Calculated properties

Crystal  Symmetry  System  Functional  Remark  Result
SrCa₃Rh  P-1  (001) facet, 7.0 Å slab  SCAN+rVV10  doubtful: it includes the strain energy of another functional's geometry  surface energy 0.6 J/m2
BaCuBiSe₃  P2₁/m  (010) facet, 10.4 Å slab  hybrid DFT (HSE06)  -  electron affinity 3.1 eV